tetragonal BaSr₂MgO [P4/mmm, tetragonal] by SevenNet-0 (machine-learned potential) (remark: doubtful: the cell and its end members may not have kept one structure) -> energy of mixing from Ba3MgO and Sr3MgO in the Pm-3m structure 0.332 meV/atom